DFT results

EuCuSeF (#129) was studied in r2SCAN meta-GGA, where its saturation magnetization equals 1.15 T.
Within r2SCAN meta-GGA, EuY2UN4 (#11) is found to have a saturation magnetization of 0.81 T and a spin polarization of the density of states at the Fermi level of 42 %.
Within r²SCAN+U, Sr3CaFe4O12 (#38) is found to have a saturation magnetization of 0.83 T and a spin polarization of the density of states at the Fermi level of 100 %.
CuC10N2H6Br6 (#2) was studied in r²SCAN+rVV10, where its saturation magnetization equals 0.030 T.